Calculated properties

SCAN gives Pb3ZrTi2O9 in Pmm2 (remark: doubtful: it includes the strain energy of another functional's geometry) a ΔE$_{f}$ of -2.7 eV per atom. PBE predicts that Al$_{5}$Cu$_{3}$Ni$_{2}$ in P4/mmm (remark: without LO-TO splitting) has an ω$_{max}$(Γ) of 355 cm-1. PBE predicts that Hf2InC MAX phase in P63/mmc (+4.5% biaxial strain in the (0001) plane) has an a-axis length of 3.474 Å, a cell parameter along the c axis of 14.55 Å, a ρ$_{calc}$ of 10.56 g/cm³, a mean nearest-neighbor separation of 2.538 Å, a shortest C–neighbor distance in the first coordination shell of 2.327 Å and a first-shell C bond distance (max.) of 2.327 Å. Experiment gives unstrained Hf2InC (MAX phase, P63/mmc) a = 3.3, c = 14.73 Å. Experiment gives unstrained Hf2InC (P63/mmc) a density of 11.57 g/cm³ (theoretical density from lattice parameters). PBE predicts that Mg$_{3}$Sb$_{2}$ in P$\bar{3}$m1 has a calculated band gap of 0.2 eV. Experiment gives it a band gap of 0.82 eV (α, 298 K). PBEsol gives Li$_{3}$Cl$_{2}$F in I4/mmm a Voigt–Reuss–Hill shear modulus of 20.88 GPa, an E$_{VRH}$ of 50.47 GPa, an elastic tensor component C$_{11}$ of 74.10 GPa, an elastic tensor component C$_{12}$ of 12.37 GPa and an elastic tensor component C$_{13}$ of 16.56 GPa. SevenNet-l3i5 (machine-learned potential) gives Bi$_{4}$PO$_{4}$I in C2/m ((010)-plane biaxial strain: -2%) a mean atomic volume of 20 Å3/atom. AM05 predicts that cubic Cu$_{3}$N (uniaxial strain ε = -3.6% along [001]) has an E$_{strained}$ − E$_{unstrained}$ of 15.91 meV atom⁻¹ and a σ$_{uniaxial}$ (tensile > 0) of -11.07 GPa. HSE06@PBE predicts that InAlO3 in R32 (-2% biaxial strain in the (10-10) plane) has a calculated band gap of 4.3 eV. GFN1-xTB (tight binding) gives MoSeS in P$\bar{3}$m1 (-1.5% [11$\bar{2}$0] uniaxial strain, lateral dimensions fixed) (remark: doubtful: it relaxed to a cell whose proportions differ from the given one's by over 8%) an E$_{strained}$ − E$_{unstrained}$ of 1.900 meV atom⁻¹ and a σ$_{uniaxial}$ (tensile > 0) of -2.174 GPa. r2SCAN+rVV10 gives In$_{3}$PAsSb in Imm2 (remark: doubtful: the gap is so narrow that the bands may be crossed or inverted) a calculated direct gap E$_{g}$,dir of 0.137 eV. PET-OMat-S (machine-learned potential) predicts that Zn$_{4}$Hg$_{4}$S$_{7}$Se in P3m1 has a bulk elastic modulus of 56 GPa. LDA gives ZrN in Fm$\bar{3}$m (under an applied pressure of 10 GPa) a DOS within ~0.2 eV of E$_{F}$ of 0.309 states/eV per atom and a ⟨v$_{F}$⟩ of 10.84 10⁵ m/s.